Simulation summary

r2SCAN+U predicts that Ce4ThO9 in I-4 has a Ce 5d electron count per atom (filled states) of 1.3, a mean energy of the filled cerium 5d states measured from the Fermi level of -4.47 eV, a Ce 4f electron count per atom (filled states) of 1.0, a mean energy of the filled cerium 4f states measured from the Fermi level of -1.41 eV, a Th 6d electron count per atom (filled states) of 1.3 and a mean energy of the filled thorium 6d states measured from the Fermi level of -4.71 eV. r2SCAN+U predicts that Ba3CaNp2O9 in C2 has an O 2p electron count per atom (filled states) of 4.9 and an oxygen 2p band centre (filled states only, valence band top at zero) of -2.97 eV. r2SCAN meta-GGA predicts that orthorhombic Zr3PdN in No. 63 has a Zr 4d electron count per atom (filled states) of 2.8, a mean energy of the filled zirconium 4d states measured from the Fermi level of -2.20 eV, a Pd 4d electron count per atom (filled states) of 9.1, a mean energy of the filled palladium 4d states measured from the Fermi level of -3.82 eV, a N 2p electron count per atom (filled states) of 4.1 and a mean energy of the filled nitrogen 2p states measured from the Fermi level of -4.83 eV. r2SCAN meta-GGA gives wolframite-type ZnMoO4 a Zn 3d electron count per atom (filled states) of 9.9, a zinc 3d band centre (filled states only, valence band top at zero) of -4.19 eV, a Mo 4d electron count per atom (filled states) of 3.3, a molybdenum 4d band centre (filled states only, valence band top at zero) of -4.20 eV, an O 2p electron count per atom (filled states) of 4.9 and an oxygen 2p band centre (filled states only, valence band top at zero) of -2.62 eV.